First-principles data

atomic chlorine on the silicon-terminated (112) face of tetragonal MoSi$_2$ precovered with oxygen at 12.1 atoms/nm², supercell area of 1.24 nm²
functional: rev-vdW-DF2
remark: this method missed its lab check on clean surfaces; the surface itself rearranges; the layer has a lower arrangement that the search missed; may include a further rebuilding of the surface
E$_{ad}$ (negative = bound): -3.42 eV
ΔE$_{ads}$ relative to the clean surface (positive = weaker adsorption): 0.36 eV

coincidence interface of Mo(110) with TiN(001), coincidence-site match of 12:10 surface cells, θ = 26.2°, TiN strain -1.9%, -4.1%
functional: r2SCAN meta-GGA
remark: an idealized interface; the partner is strained, as a thick film wouldn't be
shortest Mo-N distance across the interface: 2.19 Å
shortest Mo-Ti distance across the interface: 2.70 Å

a-HfO$_2$ with a surface OH coverage of 6.7 per nm², reaction O-[C4H12NSi]* + Hf(OtBu)4 → O-Hf(OtBu)3* + [C4H12NSi]OtBu (Hf(OtBu)4 = tetrakis(tert-butoxo)hafnium) at a full inhibitor layer of bis(dimethylamino)dimethylsilane (bound by SiMe2(NMe2)2 + H* → SiC4H12N* + C2H7N; 1.7 per nm²), 10 Pa gas pressure, 1.19 nm² cell
functional: transition-state theory on HSE06-D3(BJ)//r2SCAN+rVV10
remark: not checked against measurements; crowded by its periodic images; from a constrained structure, not a true saddle; one patch of a glass that a learned potential made; with estimated vibrations
log10 of the rate constant from the adsorbed state in s⁻¹ at 250 °C: -12.9

initially bare α-quartz SiO2(0001), closed by siloxane bridges, then modified (added HF: 0.7 per nm²), recoil ejection of F from the surface, kick along the outward normal to the F atom, which has 1 F-Si bond to the surface and is outermost, 1.44 nm² cell at 0 K
functional: r2SCAN molecular dynamics
remark: not checked against measurements
estimated outward kinetic energy E$_k$ retained by the fluorine atom after ejection by a recoil of 8.162 eV: 0.03 eV
estimated outward kinetic energy E$_k$ retained by the fluorine atom after ejection by a recoil of 10.18 eV: 2.54 eV

polar orthorhombic (Pca21) Hf0.5Zr0.5O2 with Er on 6.25% of the cation sites and compensating vacancies on 1.56% of the O sites, (111) film at -2% biaxial strain, one quasi-random Hf15Zr15Er2O63 cell, single domain, axis 1 the long one and 3 along the polarization as counted from fluorite
functional: DFT (PBEsol)
remark: not checked against measurements
C44: 82 GPa
C55: 83 GPa
C66: 119 GPa

H/Si(110) surface, H-covered everywhere but the reaction site, reaction GeCl2(g) → GeCl2* (addition to dangling bonds; the Ge atom bridges the two sites) at two bonded surface atoms (bare Si and bare Si), 1.25 nm² supercell
functional: transition-state theory on HSE06-D3(BJ)//r2SCAN+rVV10 with a ωB97M-V cluster correction
remark: r2SCAN+rVV10 missed its lab check on barriers; a barrierless path may exist; a lower path may exist
common logarithm of the barrier-crossing frequency per free site, in s⁻¹, from the gas at 1 Torr and 800 °C: 4.2
common logarithm of the barrier-crossing frequency per free site, in s⁻¹, from the gas at 1 Torr and 1000 °C: 3.9
log10 of the surface reaction rate constant in s⁻¹, starting from the adsorbed state, at 400 °C: 11.8
log10 of the surface reaction rate constant in s⁻¹, starting from the adsorbed state, at 600 °C: 12.0
log10 of the surface reaction rate constant in s⁻¹, starting from the adsorbed state, at 800 °C: 12.1
log10 of the surface reaction rate constant in s⁻¹, starting from the adsorbed state, at 1000 °C: 12.1

Hg2Cd in I4/mmm, r2SCAN structure
functional: r2SCAN + Boltzmann transport with a constant relaxation time
remark: this method missed its lab check on Hall coefficients for a constant mean free path; the lattice has imaginary phonons at 295 K in one or more functionals; the mean Hall coefficient's sign depends on the scattering that is assumed
initial slope dρ_H/dB of the ordinary Hall resistivity for B ∥ a at 295 K (negative if electron-like): -0.455 ×10⁻¹⁰ m³/C
low-field ordinary Hall coefficient R$_H$ at 295 K for B ∥ c: 0.097 ×10⁻¹⁰ m³/C
direction-averaged ordinary low-field Hall coefficient R$_H$ at 295 K (negative for electrons): -0.271 ×10⁻¹⁰ m³/C

reaction Sn(SH)$_3$(g) + e⁻ → Sn(SH)$_2$⁺(g) + SH(g) + 2e⁻
functional: CCSD(T)//ωB97X-D3(BJ)
remark: not checked against measurements
thermodynamic threshold (T = 0 K): 10.06 eV

InP (indium phosphide), $\mathrm{C_{P}}$, charge state -1
functional: HSE06 (partly with r2SCAN force constants) + T-matrix
remark: not checked against measurements; the defect's scattering is probably a little low; a weak resonance can come from the cell's size
frequency of resonant phonon scattering: 3.1 THz

gaseous ZrCp(OH)2, name: (cyclopentadienyl)dihydroxozirconium
functional: ωB97M-V without VV10//ωB97X-D3(BJ)
remark: not checked against measurements
mean static electronic polarisability: 15.5 Å³

the gas-phase dissociation Sn(SiH3) → Sn + SiH3
functional: ωB97M-V//ωB97X-D3(BJ)
remark: not checked against measurements; an atom's spin-orbit lowering may be too small
bond dissociation energy D_0: 2.18 eV

net ALD reaction NbF$_5$(g) + 13/2 SiH$_2$I$_2$(g) → NbSi$_2$(s) + 13/2 H$_2$(g) + 13/4 SiI$_4$(g) + 5/4 SiF$_4$(g)
functional: RPBE//rev-vdW-DF2
remark: this method missed its lab check, putting depositions too far uphill
ΔE$_{el}$ for the reaction: -2.32 eV
reaction Gibbs energy at 200 °C with all gaseous species at partial pressures of 1 bar: -3.43 eV
reaction Gibbs energy at 300 °C with all gaseous species at partial pressures of 1 bar: -3.63 eV
reaction Gibbs energy at 400 °C with all gaseous species at partial pressures of 1 bar: -3.84 eV

aminosilane (CH3)3Si-N(CH3)2 on an otherwise adsorbate-free W(110) facet, molecular adsorbate, areal density 0.88 nm⁻²
functional: r2SCAN+rVV10
Bader net charge on the adsorbed molecule or its fragments: -0.08 e
ΔΦ$_{ads}$: -1.49 eV

amorphous Si$_2$N$_2$O (1.7 NH$_2$/nm², 3.4 OH/nm², 3.4 NH/nm²), reaction AsH3 → AsH2* + H* (with the H going to the surface's N or O, opening one of the surface's Si-N bonds), surface cell area 1.18 nm²
functional: rev-vdW-DF2//r2SCAN+rVV10
remark: r2SCAN+rVV10 missed its lab check on barriers; its edge-sharing tetrahedra may be unusually reactive; one patch of a glass that a learned potential made; the slab has a lower form
activation barrier from the adsorbed state: 1.68 eV
E$_{TS}$ relative to the separated reactants: 1.42 eV

clean InP (110) facet, reaction Mg (adatom) + In (top layer) → Mg (top layer) + In (adatom) (an adatom's exchange into the top layer), 1.47 nm² supercell
functional: r2SCAN+rVV10
remark: its electronic state is in doubt
ZPE correction to E$_a$: -0.01 eV

monoclinic (P21/c) HfO2 with Al on 3.12% of the cation sites and Nb on 3.12% of the cation sites, stress-free, one quasi-random Hf30AlNbO64 cell
functional: r2SCAN+rVV10
effective coordination of O atoms: 3.4
mean bond length at O sites: 2.116 Å

α-AlF$_3$(11-20), reaction Al* + 3 F* + 3 HCl(g) → Al vacancy + AlCl3(g) + 3 HF(g) at a top Al atom (originally bonded to 5 F), 1.39 nm² supercell
functional: rev-vdW-DF2//r2SCAN+rVV10
remark: r2SCAN+rVV10 missed its lab check on which materials etch
overall reaction energy per removed atom: 4.24 eV

B-niobium pentoxide, $\mathrm{W_{Nb}}$, each chemical potential set to the energy per atom of the pure element
functional: r2SCAN with HSE06 band edges
remark: not checked against measurements
defect formation enthalpy with the Fermi energy at midgap: 1.04 eV
thermodynamically stable charge state at E$_F$ = E$_{VBM}$ + E$_g$/2: 1 e

vacant O site with H and F introduced, near the interface of amorphous HfO$_2$ on amorphous InGaZn$_4$O$_7$, 0.6 Å deep in a-InGaZn$_4$O$_7$, measured from interface 1
functional: r2SCAN meta-GGA
remark: one site in one model; shallow levels aren't counted
charge state stable throughout the band gap of amorphous InGaZn$_4$O$_7$: 2 e

gas-phase ligand exchange SiH3N(CH3)2 + Al(N(CH3)2)3 → SiH2(N(CH3)2)2 + AlH(N(CH3)2)2
functional: PBE0-D3(BJ)//ωB97X-D3(BJ)
remark: not checked against measurements
Δ$_r$H(298 K): 4.6 kJ mol⁻¹

clean Co(0001), surface Co atom (bonded to H and 9 Co; level with the adsorbate-free surface's top heavy atom; one of 2 alike) beside reacted trisilylamine (split into H8NSi3 (on Co) and H (on Co)), at a coverage of 1.19/nm²
functional: PBEsol ΔSCF on r2SCAN+rVV10 geometries
remark: its lab check passed, but had no case like this; other products may be lower; about the mean of a spin-split line
ΔE$_B$(Co 2p3/2) relative to the substrate line: -0.16 eV

reduced-density amorphous InGaZnO$_4$ (ρ = 5.24 g cm⁻³), O atom (bonded to 1 In, 1 Ga and 1 Zn at 1.84 to 2.05 Å), pristine structure from quench run 3
functional: LAK on r2SCAN geometries
remark: such values missed their lab check; a learned potential made the glass; the sign means little, as η is near 1
C_Q (e²qQ/h) of ¹⁷O: -4.43 MHz

RuAl (ruthenium aluminide) in Pm-3m, Ni substituting for Ru at the (112) antiphase boundary, shift vector 1/2[11-1], laterally offset from the ideal fault structure
functional: PBEsol on r2SCAN geometries
remark: not checked against measurements
E$_{seg}$ at the site nearest the fault plane, negative for binding: 0.234 eV
minimum segregation energy among sites near the fault, negative if attractive: 0.247 eV

gas-phase reaction GaMe2(nPr) → GaMe2 + nPr
functional: a collision-limit estimate on PBE0-D3(BJ)
remark: not checked against measurements
log10 of an upper bound on the high-pressure rate constant in s⁻¹ at 200 °C: -12.4
log10 of an upper bound on the high-pressure rate constant in s⁻¹ at 300 °C: -6.9
log10 of an upper bound on the high-pressure rate constant in s⁻¹ at 400 °C: -3.0